{"formula": "[Fe(NH2OH)2(H2O)4]³⁺ complex in water", "case": "octahedral, sextet, ligand bound by 2 O on N, protonated at amine N ×2; ligand, in any protonation state: hydroxylamine", "xc": "ωB97M-V/SMD//B3LYP-D4 with no outer waters", "lowest Wiberg bond order from Fe to the ligand's O on N": 0.44, "highest Wiberg bond order from Fe to the ligand's O on N": 0.48, "minimum Fe–water Wiberg bond order": 0.18, "largest Fe–water Wiberg bond order": 0.22}